Within ωB97X-D3(BJ), the transition state of the gas-phase ligand exchange PtH(CH3)(cod) + SiH4 → PtH2(cod) + SiH3CH3 (singlet path, step 2 of 2; cod: 1,5-cyclooctadiene) is found to have a distance between the Si and C atoms that become bonded in the reaction of 2.10 angstrom and a Mayer bond index of the Si-C bond that the reaction creates of 0.75.